* MgBH<sub>2</sub>F<sub>2</sub>(BF<sub>4</sub>) [P1, no. 1]: r2SCAN calculated E<sub>gap</sub> 7.2 eV
* Mg<sub>2</sub>RuH<sub>6</sub> [Fm-3m, no. 225]: HSE06 calculated E<sub>gap</sub> 4.5 eV
* Pa<sub>3</sub>O<sub>4</sub>N<sub>2</sub>Br [R-3m, no. 166]: PBE calculated E<sub>gap</sub> 1.8 eV
* Cu<sub>3</sub>GeS<sub>3</sub>Br [Pm, no. 6]: r2SCAN calculated E<sub>gap</sub> 0.0 eV
* Cs2Zn5O6 [F222]: r²SCAN+rVV10 calculated E<sub>gap</sub> 2.2 eV
* La3GaO6 [R-3]: HSE06 calculated E<sub>gap</sub> 5.3 eV
* Ba3ZrTi2O9 [P-3m1]: HSE06 calculated E<sub>gap</sub> 3.6 eV
* ZnInF3 [Pm-3m]: HSE06 calculated E<sub>gap</sub> 3.6 eV
* Ca<sub>2</sub>TeCl<sub>2</sub> [P-3m1, no. 164]: r²SCAN+rVV10 calculated E<sub>gap</sub> 3.0 eV
* bismuth zinc titanate (Bi<sub>2</sub>ZnTiO<sub>6</sub>) [I4mm, no. 107]: HSE06 calculated E<sub>gap</sub> 2.7 eV
* LaRhSb [Pnma, no. 62]: r²SCAN+rVV10 calculated E<sub>gap</sub> 0.0 eV [observed: band gap = 0 eV (a metal, no gap)]
* Ni<sub>4</sub>Si<sub>8</sub>H [Amm2, no. 38], no spin: r2SCAN calculated E<sub>gap</sub> 0.0 eV